crystal  system  method  remark  volume per cation site [Å³]  c/a ratio  mean internal parameter u  net spin moment of the cell (from a start with parallel spins) [μB]
iron-doped wurtzite GaN (16.7% of cation sites)  fully relaxed, single Ga$_{40}$Fe$_8$N$_{48}$ SQS  r2SCAN+rVV10  an electronic state is unsure  22.78  1.626  0.3770  40